Task: estimate the DFT (LDA) result for Si$_2$GeC (P$\bar{4}$m2, no. 115) (remark: doubtful: the cell and its end members may not have kept one structure).
Answer: SiGe–SiC mixing energy (F$\bar{4}$3m endmembers as reference) 418.2 meV per atom

Task: estimate the DFT-PBE result for a sheet of BN.
Answer: valence band maximum below the vacuum level 5.82 eV

Q: What does DFT-PBEsol give for the (11$\bar{2}$0) facet of In$_2$PAs (R3m, no. 160) (10.6 Å thick film)?
A: The surface formation energy is 0.60 J/m².

Task: estimate the DFT-PBE result for Ca$_2$ZrTiO$_6$ (C2/m, no. 12).
Answer: mean bond length at the Ti site for 6-fold coordination 1.981 Å and mean bond length at the Zr site for 6-fold coordination 2.097 Å

In experiments on CaF2 (Fm-3m), the ionisation energy is 11.96 eV (printed as work function, Fermi energy plus half the gap).
Q: What does r2SCAN+D4 give for the (111) facet of fluorite CaF$_2$ (18.8 Å thick film)?
A: The valence band maximum below the vacuum level is 8.52 eV.

Task: estimate the PET-OMat-S (machine-learned potential) result for RuCuAl$_2$ (P4/mmm, no. 123).
Answer: formation enthalpy -0.52 eV atom⁻¹

Task: estimate the r2SCAN+D4 result for a neutral In$_{\mathrm{Ga}}$ center (next to 1 As and 3 Sb) in In$_2$Ga$_2$AsSb$_3$ (P1, no. 1) (32-atom supercell, referenced to the pure elements) (remark: doubtful: it includes the strain energy of another functional's geometry).
Answer: E$_{form}$ -0.02 eV

Q: What does DFT-r2SCAN give for HfGeSn$_2$O$_8$ (I$\bar{4}$m2, no. 119)?
A: The mean atomic volume is 12.3 Å³ per atom.